DFT results

## isolated Pd adatom at the B-type step (triangular microfacet) on Ru(0001)
r2SCAN+rVV10 results
remark: this method missed its lab check on metal adatoms; the slab's magnetism may be an artefact
adsorption energy of the adatom attached to the step from the lower terrace, free-atom reference (negative = bound): -4.762 eV

## a single Ag adatom at a B step (with a triangular microfacet) of Zn(0001)
r2SCAN+rVV10 results
remark: this method missed its lab check on metal adatoms
adsorption energy of the adatom attached to the step from the lower terrace, free-atom reference (negative = bound): -2.777 eV